Simulation summary

According to binary-encounter-Bethe (BEB) theory on G0W0 levels//ωB97X-D3(BJ), gaseous SnH3I (name: trihydridoiodotin) (remark: this method missed its lab check) has a peak total electron-impact ionisation cross-section of 11.1 Å².
At the r2SCAN level, vacancy-trapped bromine in platinum (Pt) (space group Fm-3m) (vacancies in equilibrium, under 1 bar of Br2, if no compound forms) (remark: not checked against measurements; run without spin, though r2SCAN would give the crystal moments) shows a log10 of the equilibrium concentration of dissolved Br in atoms per host atom at 100 °C of -42.2, a log10 of the equilibrium concentration of dissolved Br in atoms per host atom at 400 °C of -24.8 and a log10 of the equilibrium concentration of dissolved Br in atoms per host atom at 800 °C of -16.7.
According to r²SCAN with semicore states, a Zn atom (bonded to 5 O at 1.96 to 2.34 Å) in a-InGaZnO (In:Ga:Zn = 4:1:1) (defect-free, quenched sample 6) (remark: such values missed their lab check; a learned potential made the glass) has a ⁶⁷Zn NMR quadrupolar coupling parameter C_Q of -14.5 MHz.
At the HSE06 on r²SCAN geometries level, an O atom (bonded to 4 In; 3.04 Å from the defect) at an O vacancy (charge +2; the missing O was bonded to 3 In; nearest metals In at 2.0 Å, In at 2.0 Å, In at 2.2 Å, In at 3.4 Å and In at 3.4 Å) in amorphous InZnO_x (In/Zn = 2/1) (remark: such values missed their lab check; a learned potential made the glass) shows a C_Q(¹⁷O) of -2.66 MHz.
According to r2SCAN, Sn segregated at the Σ3 (111)[1-10] symmetric tilt grain boundary in fcc Rh (substituting for Rh on the boundary plane, one solute atom per 0.75 nm²) (remark: this method missed its lab check) has a solute binding energy relative to a substitutional site in bulk Rh, negative if bound of -0.02 eV.
At the HSE06 level, Hf at the Si position paired with S at the O position in alpha-quartz silicon dioxide (charge -1, spin 1/2, about C1 symmetry, nucleus: O with 1 Si at 1.59 Å and 1 Hf at 1.94 Å, 1.94 Å from the atom with the most spin) (remark: this charge is never the stable one) shows an a$_{iso}$(¹⁷O) of -9.80 MHz, an anisotropic ¹⁷O hyperfine coupling constant b (A∥ = a + 2b) of -1.37 MHz, an electric quadrupole interaction constant eQV_zz/h of O-17 of -2.90 MHz, an asymmetry parameter of the electric-field-gradient (EFG) tensor of 0.19, a local spin population from Voronoi analysis of 0.015 electrons and a site-projected net spin of s character (PAW sphere) of 0.001 electrons.
At the optB88-vdW//rev-vdW-DF2 level, HCOO adsorbed on Ru(10-15) precovered with 1.8 (Cp) per nm² (1.69 nm² cell) (remark: the same calculation in rev-vdW-DF2 missed its lab check on clean surfaces) shows a formation energy E$_{f}$ with respect to gaseous H$_{2}$O, CH$_{4}$ and H$_{2}$ of -0.25 eV.
According to DD-PBE0 on HSE06 geometries, Hf at the Al position paired with an interstitial H atom in 2H-aluminum nitride (charge -1, spin 1/2, about C1 symmetry, nucleus: Al with 4 N at 1.87 to 1.90 Å, 5.25 Å from the atom with the most spin) has an aluminum-27 nuclear quadrupole coupling eQV_zz/h of 2.29 MHz and a local spin population from Voronoi analysis of 0.009 electrons.
At the ωB97M-V/SMD//B3LYP-D4 level, the aqueous cleavage of the Ge-Ge bond of Ge(OH)2F-GeH3 (a cluster model of germanium) by OH⁻ (3 further explicit waters, etchant at 1 mol/L, associative path) (remark: this method missed its lab check; ωB97M-V's barriers for Ge and SiGe are far above those from measured etch rates) shows a gas-phase electronic contribution to the activation free energy at 25 °C of 77.9 kJ mol⁻¹, a continuum solvation contribution to the Gibbs energy of activation at 25 °C of 17.7 kJ mol⁻¹, a zero-point correction to the Gibbs free energy barrier at 25 °C of -6.6 kJ mol⁻¹, a thermal enthalpy contribution to ΔG‡ at 25 °C of -1.5 kJ mol⁻¹ and an entropic component of the activation free energy (−TΔS, 25 °C) of 2.3 kJ mol⁻¹.
At the r²SCAN ΔSCF on r²SCAN+rVV10 geometries level, a surface Cu atom (bonded to 9 Cu, and to O of the adsorbate; 0.1 Å above the adsorbate-free surface's top heavy atom; one of 3 alike) beside intact adsorbed HO2 on clean Cu(111) surface (coverage 1.14 per nm²) (remark: at best metastable, as a reacted form is lower) shows a Cu 2p3/2 binding energy (referenced to the Fermi level, calibrated to one measured line) of 932.42 eV, a XPS chemical shift of Cu 2p3/2 from the substrate component of -0.38 eV, an initial-state component of the Cu 2p3/2 binding energy shift with respect to the substrate line of -0.28 eV and a final-state (screening) contribution to the Cu 2p3/2 binding energy shift from the substrate line of -0.10 eV.
At the ωB97M-V//ωB97X-D3(BJ) level, the gas-phase dissociative ionization e⁻ + MgCp(vinyl) → Mg(vinyl)⁺ + Cp + 2 e⁻ (remark: not checked against measurements) shows a thermochemical reaction threshold ΔE(0 K) of 10.29 eV.
According to RPBE on r²SCAN geometries, W at the Ta position in Ta$_{5}$N$_{6}$ (space group P6$_{3}$/mcm) (the lowest of the inequivalent sites) (remark: not checked against measurements) has a defect formation energy of dissolved W, chemical potentials fixed by bulk W and bulk Ta of 1.99 eV.
At the HISS level, an N vacancy plus H close to the interface between Si$_{3}$N$_{4}$ and a polar face of GaN (5.1 Å into the amorphous Si3N4 from interface 1, the Ga face, (0001), of GaN against Si3N4) (remark: one site in one model; includes a wider rearrangement of the stack; its rebonding leaves an atom further out short of a bond; the passivant doesn't stay bonded at the defect; its depth differs with its charge; not checked against measurements) shows a binding energy with respect to free atomic hydrogen (positive if favorable) for a Fermi level at the GaN valence band edge of 3.46 eV.
At the DD-r²SCAN level, a vacancy of O next to a vacancy of Zr in HfZrO4 (space group Pc) (on the O site with 1 Hf + 2 Zr neighbours at a mean 2.11 Å, net spin 0 μB at charge 0 and 1 μB at charge -1) (remark: one charge is never the lowest (negative U); the carrier changes its orbital on the way; from an extrapolated curve; such barriers missed their lab check, and real ones can be far lower) shows a Marcus electron-capture barrier, q = 0 of 0.04 eV.
At the HSE06 level, Mg on Zr's site in monoclinic ZrO2 (space group P21/c) (net spin 0 μB at charge 0 and 1 μB at charge -1) (remark: one charge is never the lowest (negative U); one vibration describes it poorly; from an extrapolated curve; such values missed their lab check) shows a dimensionless Huang–Rhys coupling constant S for the defect relaxing in charge state 0 from its charge -1 geometry of 31 and a dimensionless Huang–Rhys coupling constant S for the defect relaxing in charge state -1 from its charge 0 geometry of 110.
At the r2SCAN level, an unsupported 2.93-nm-thick nanosheet with (100) faces, made of hafnium mononitride (HfN) (space group Fm-3m) (13 atomic layers, 300 K, current along [001]) (remark: not checked against measurements) shows a ballistic conductance per unit width for a Fermi level shift of -0.2 eV of 33.8 G₀/nm, a ballistic conductance per unit width for a Fermi level shift of -0.1 eV of 34.9 G₀/nm, a ballistic conductance per unit width for a Fermi level shift of +0.1 eV of 35.3 G₀/nm and a ballistic conductance per unit width for a Fermi level shift of +0.2 eV of 36.1 G₀/nm.